Computed values

Compound  Symmetry  System  Theory  Work function Φ [eV]
Ti6PtTe2  P-62m  (10-10) surface, 18.7 Å film  v2-sregTM  3.83
BaPd2Al  Pmmn  (100) surface, 8.6 Å film  r2SCAN meta-GGA  3.01
MoRu6Al5  Immm  (001) surface, 19.0 Å film  r2SCAN meta-GGA  4.68
(100) V2Sn surface  I4/mmm, #139  4.8 Å thick  DFT (PBEsol)  3.88
Y3Au2Ag3  P-62m  (10-10) surface, 6.4 Å film  TM  3.41
(001) Sc2SbSe surface  Pnma, #62  6.7 Å thick  HSE06 hybrid DFT  2.23
(110) Y3PdZn2 surface  P4/mmm, #123  5.0 Å thick  r2SCAN meta-GGA  3.20
Pt5Al  P4/mmm  (110) surface, 7.9 Å film  DFT (PBEsol)  5.40
ScHfIr2  -  thin (100)-oriented layer, ~9 Å thick ({110} of the parent cubic lattice), outermost Ir replaced by Pt  DFT (PBEsol)  4.01
(110) MgHf3N surface  Cmcm, #63  6.3 Å thick  r2SCAN meta-GGA  3.37
(100) SrRhPdP2 surface  I-4m2, #119  8.3 Å thick  HSE06 hybrid DFT  3.72
(100) CaMn2NP surface  Cmcm, #63  5.3 Å thick  DFT (PBEsol)  3.79